Calculated properties

At the LAK on r²SCAN geometries level, an O atom (bonded to 4 Zn; 3.83 Å from the defect) at interstitial H (charge -1; as a hydroxyl; nearest metals Zn at 2.4 Å, Zn at 2.5 Å, Zn at 2.7 Å, Zn at 2.8 Å and In at 2.8 Å) in amorphous indium zinc oxide with an atomic In:Zn ratio of 1:5 (remark: such values missed their lab check; a learned potential made the glass; it may ionize in a larger cell; metals trap two of the electrons, and in HSE06 such forms are almost never as stable as charge +1; includes a lasting rearrangement of the glass) shows a ¹⁷O C_Q of 3.02 MHz.
According to r²SCAN ΔSCF on r²SCAN+rVV10 geometries, a surface O atom (bonded to Si, and to Sn of the adsorbate; 0.3 Å below the adsorbate-free surface's top heavy atom) beside the adsorbed product of the step O-SnCl* + Sb(SiMe3)3 → O-Sn(Sb(SiMe3)2)* + SiMe3Cl (earlier: SnCl2 binds at O-H and loses Cl as HCl) on hydroxylated α-cristobalite SiO₂(101) (single silanols, 4.9 OH/nm²) (surface coverage 0.61 nm⁻²) (remark: its lab check passed, but had no case like this; the product may have lower forms; less sure, as electrons probably drifted into a level that the hole pulls down) has an O 1s binding energy (referenced to the vacuum level of the adsorbate-free surface, calibrated to one measured line) of 535.92 eV, an EB(O 1s) − EB(substrate O 1s) of -2.05 eV and a final-state relaxation term in BE(O 1s) − BE(substrate O 1s) of -0.94 eV.
At the ωB97X-D3(BJ) level, the transition state of the gas-phase oxidative addition Rh(hfac)(CO)2 + H2O → RhH(hfac)(OH)(CO)2 (singlet path; hfac: hexafluoroacetylacetonate) shows a magnitude of the imaginary wavenumber of 1200 cm^-1 and a Hirshfeld partial charge summed over the first reactant's atoms of 0.14 e.
According to r²SCAN ΔSCF on r²SCAN+rVV10 geometries, an F atom (bonded to 2 Ga of the surface) of reacted ClF3 (split into Cl (on As), F (on As) and 2 × F (on Ga)) on bare GaAs (110) substrate (surface coverage 0.74 nm⁻²) (remark: its lab check passed, but had no case like this; other products may be lower) has a F 1s binding energy (referenced to the vacuum level of the adsorbate-free surface, calibrated to one measured line) of 689.79 eV.